Calculated properties

Task: estimate the PBEsol result for HfNb [C2/m, no. 12].
Answer: average Nb-site bond length (first coordination sphere) 3.005 angstrom

Task: estimate the PBEsol result for Nb2TaCo3 [Cm].
Answer: average Nb-site bond length (first coordination sphere) 2.702 angstrom